the reaction CHCHCHCHCH* + O* → CHCHCHCHC* + OH* on Pt(111)
functional: RPBE//rev-vdW-DF2
activation barrier from the separately adsorbed reactants: 1.28 eV

the reaction HfCl4* + SiCl3* → HfCl3* + SiCl4* on Si-terminated HfSi(210) (axes b < c < a)
functional: r2SCAN+rVV10//rev-vdW-DF2
remark: the same calculation in rev-vdW-DF2 missed its lab check; further bonds break past the saddle; the top lies below the separated reactants or products
activation barrier from the separately adsorbed reactants: 1.84 eV